NaCuGa2O4 (P-6m2) by mBEEF => mean density of states in a window of roughly ±0.2 eV centred on EF 0.159 states/eV per atom